First-principles data

r2SCAN meta-GGA run on SrMg4 (I4/m), (110) surface, 15.2 Å film finished: workfunction = 3.76 eV
MS0 run on Mo (Pm-3n), (001) surface, 10.6 Å film finished: workfunction = 4.09 eV; vs experiment: Mo (Im-3m): work function 4.5 eV (single crystal, (001) face, thermionic emission)
r²SCAN+D3(BJ)-ATM run on (101) SnGaMg4 surface (P4/mmm), film thickness 15.2 Å finished: workfunction = 3.66 eV
MS1 run on (010) BaSi2 surface (C2/m), film thickness 10.4 Å finished: workfunction = 3.19 eV